DFT results

When electrons in the conduction band of ordered GaSb₀.₅P₀.₅ [I4̄2d, no. 122] is calculated with r2SCAN with spin–orbit coupling, the Seebeck coefficient α for a doping density of 1e+18/cm³ at 600 K is -581 μV K⁻¹, the Seebeck coefficient α for a doping density of 1e+19/cm³ at 600 K is -385 μV K⁻¹, the Seebeck coefficient α for a doping density of 1e+20/cm³ at 600 K is -204 μV K⁻¹ and the Seebeck coefficient α for a doping density of 1e+21/cm³ at 600 K is -85 μV K⁻¹.
We ran r2SCAN with spin–orbit coupling on mobile holes (h⁺) in SrMgBiF [P4/nmm, no. 129] (remark: The undoped crystal's own electrons and holes change the coefficient by 10 μV/K or more up to 10¹⁸ per cm³ at 900 K, and the second set's often at heavier doping and lower temperature too. Those values hang on the gap, and on giving electrons and holes the same relaxation time. r2SCAN usually makes a gap too narrow. HSE06 gives these bands a gap of 0.78 eV) and found that its Seebeck coefficient α for a doping density of 1e+18/cm³ at 600 K is 531 μV K⁻¹, its Seebeck coefficient α for a doping density of 1e+19/cm³ at 600 K is 335 μV K⁻¹, its Seebeck coefficient α for a doping density of 1e+20/cm³ at 600 K is 156 μV K⁻¹ and its Seebeck coefficient α for a doping density of 1e+21/cm³ at 600 K is 84 μV K⁻¹.
When electrons in the conduction band of CaS₃O₁₀ [P2₁/c, no. 14] is calculated with r2SCAN with spin–orbit coupling, the Seebeck coefficient α for a doping density of 1e+18/cm³ at 600 K is -579 μV K⁻¹, the Seebeck coefficient α for a doping density of 1e+19/cm³ at 600 K is -382 μV K⁻¹, the Seebeck coefficient α for a doping density of 1e+20/cm³ at 600 K is -192 μV K⁻¹ and the Seebeck coefficient α for a doping density of 1e+21/cm³ at 600 K is -37 μV K⁻¹.
When electrons in the conduction band of AgBi₂RhO₆ [R3, no. 146] is calculated with HSE06 with spin–orbit coupling, the Seebeck coefficient α for a doping density of 1e+18/cm³ at 600 K is -657 μV K⁻¹, the Seebeck coefficient α for a doping density of 1e+19/cm³ at 600 K is -467 μV K⁻¹, the Seebeck coefficient α for a doping density of 1e+20/cm³ at 600 K is -273 μV K⁻¹ and the Seebeck coefficient α for a doping density of 1e+21/cm³ at 600 K is -105 μV K⁻¹.
We ran HSE06 with spin–orbit coupling on mobile holes (h⁺) in Ge₂Sb₂Te₅ [Cm, no. 8] and found that its Seebeck coefficient α for a doping density of 1e+18/cm³ at 600 K is -35 μV K⁻¹, its Seebeck coefficient α for a doping density of 1e+19/cm³ at 600 K is -27 μV K⁻¹, its Seebeck coefficient α for a doping density of 1e+20/cm³ at 600 K is 52 μV K⁻¹ and its Seebeck coefficient α for a doping density of 1e+21/cm³ at 600 K is 76 μV K⁻¹.
We ran r2SCAN with spin–orbit coupling on mobile holes (h⁺) in In₂HfS₃ [P2₁/m, no. 11] (remark: The undoped crystal's own electrons and holes change the coefficient by 10 μV/K or more up to 10¹⁹ per cm³ at 300 K, up to 10²⁰ at 600 K and up to 10²⁰ at 900 K, and the second set's often at heavier doping and lower temperature too. Those values, of which some even have their sign reversed, hang on the gap, and on giving electrons and holes the same relaxation time. r2SCAN usually makes a gap too narrow. HSE06 gives these bands a gap of 0.11 eV) and found that its Seebeck coefficient α for a doping density of 1e+18/cm³ at 600 K is -20 μV K⁻¹, its Seebeck coefficient α for a doping density of 1e+19/cm³ at 600 K is 3 μV K⁻¹, its Seebeck coefficient α for a doping density of 1e+20/cm³ at 600 K is 106 μV K⁻¹ and its Seebeck coefficient α for a doping density of 1e+21/cm³ at 600 K is 24 μV K⁻¹.
We ran r2SCAN with spin–orbit coupling on electrons in the conduction band of Sr₂Ti₆O₁₁N₂ [Cm, no. 8] and found that its Seebeck coefficient α for a doping density of 1e+18/cm³ at 600 K is -731 μV K⁻¹, its Seebeck coefficient α for a doping density of 1e+19/cm³ at 600 K is -532 μV K⁻¹, its Seebeck coefficient α for a doping density of 1e+20/cm³ at 600 K is -333 μV K⁻¹ and its Seebeck coefficient α for a doping density of 1e+21/cm³ at 600 K is -136 μV K⁻¹.
We ran r2SCAN with spin–orbit coupling on holes in La3TiP5 [P63/mcm] (remark: The undoped crystal's own electrons and holes change the coefficient by 10 μV/K or more up to 10²¹ per cm³ at 300 K, up to 10²¹ at 600 K and up to 10²¹ at 900 K, and the second set's often at heavier doping and lower temperature too. Those values hang on the overlap, and on giving electrons and holes the same relaxation time. r2SCAN can close a real gap. HSE06 gives these bands no gap) and found that its Seebeck coefficient α for a doping density of 1e+18/cm³ at 600 K is 20 μV K⁻¹, its Seebeck coefficient α for a doping density of 1e+19/cm³ at 600 K is 19 μV K⁻¹, its Seebeck coefficient α for a doping density of 1e+20/cm³ at 600 K is 19 μV K⁻¹ and its Seebeck coefficient α for a doping density of 1e+21/cm³ at 600 K is 12 μV K⁻¹.